First-principles data

When Ni₂Fe [P6̄2m, hexagonal] is calculated with EAM (force field), the elastic constant C11 is 351.2 GPa, the elastic constant C12 is 233.9 GPa, the elastic constant C13 is 87.07 GPa, the elastic constant C33 is 299.3 GPa and the elastic constant C44 is -18.30 GPa.
When V₂Ca₃O₈ [R3̄m, rhombohedral] is calculated with SevenNet-l3i5 (machine-learned potential), the elastic constant C11 is 109.6 GPa, the elastic constant C12 is 58.23 GPa, the elastic constant C13 is 79.03 GPa, the elastic constant C33 is 226.6 GPa and the elastic constant C44 is -48.12 GPa.
When FeLaSr₂O₆ [Fm3̄m, cubic] is calculated with DFT-r2SCAN (remark: not the ground state), the elastic constant C11 is 272.0 GPa, the elastic constant C12 is 73.47 GPa and the largest spin moment on one atom is 2.667 μB.
When GaNbZr [P4/nmm, tetragonal] is calculated with SevenNet-l3i5 (machine-learned potential), the elastic constant C11 is 134.2 GPa, the elastic constant C12 is 140.2 GPa, the elastic constant C13 is 98.50 GPa, the elastic constant C33 is 218.2 GPa and the elastic constant C44 is 36.01 GPa.
We ran EAM (force field) on AuPd₂Ta [Fmmm, orthorhombic] and found that its elastic constant C11 is 169.2 GPa, its elastic constant C12 is 227.3 GPa, its elastic constant C13 is 165.7 GPa, its elastic constant C33 is 215.1 GPa and its elastic constant C44 is 51.16 GPa.
When Y2GeMoO8 [I-4] is calculated with DFT (LDA) (remark: doubtful: the cell is unstable against strain in DFT), the elastic constant C11 is 275.8 GPa, the elastic constant C12 is 165.2 GPa, the elastic constant C13 is 102.2 GPa, the elastic constant C33 is 255.3 GPa and the elastic constant C44 is 10.18 GPa.
We ran SevenNet-0 (machine-learned potential) on BaTl2Mo2O8 [R-3m] and found that its elastic constant C11 is 26.44 GPa, its elastic constant C12 is 28.65 GPa, its elastic constant C13 is 18.81 GPa, its elastic constant C33 is 55.36 GPa and its elastic constant C44 is 4.10 GPa.
When BiAgF₄ [P4/mmm, tetragonal] is calculated with WC, the elastic constant C11 is 143.4 GPa and the elastic constant C12 is 73.03 GPa.